Simulation summary

| compound | space group | case | functional | remark | result |
|---|---|---|---|---|---|
| ZnSiSb2 | I-42d | carriers: electrons | PBEsol, with HSE06's band energies | not converged | μ_n from full matrix elements, maximum over axes 1000 cm² V⁻¹ s⁻¹; ab-plane electron mobility μ_e for tetragonal, trigonal or hexagonal symmetry 960 cm² V⁻¹ s⁻¹; mobility of electrons along the unique axis c of a uniaxial crystal 1000 cm² V⁻¹ s⁻¹; electron weighted mobility μ_w (mobility × DOS mass^(3/2)) 620 cm² V⁻¹ s⁻¹; electron momentum relaxation time 160 fs |
| Al2Rh4O9 | P321 | - | HSE06 | - | calculated smallest direct gap 3.14 eV; calculated band gap with SOC 3.09 eV; volumetric mass density 6.88 g/cc; energy relative to competing phases 60 meV per atom |
| (0001)-oriented Nb3Mo4 surface | R-3m, No. 166 | - | r²SCAN | - | surface energy σ 2.95 J/m2 |
| LiAlSi | Cmmm, No. 65 | - | r2SCAN, with independent particles | - | film extinction coefficient at 365 nm 2.69; film refractive index at 365 nm 2.71 |
| (0 0 1)-oriented Ru4AlSi3 surface | P4/mmm, No. 123 | - | r²SCAN | - | surface energy σ 2.17 J/m2 |
| AgBe3AlO5 | R-3m | temperature: 300 | Boltzmann equation in the hybrid HSE06 | - | mean phonon Γ/ω (HSE06, 300 K) 0.5 %; fractional contribution of the wave-like channel to κ_ph at T = 300 K (BTE, HSE06 force constants) 1.00 % |
| Ni3Pt7 | C2/m | (310) surface | r²SCAN | - | surface energy σ 1.83 J/m2 |
| Ge2ON2 | Amm2, No. 38 | - | r²SCAN | - | net magnetization 0.00 μ_B/atom |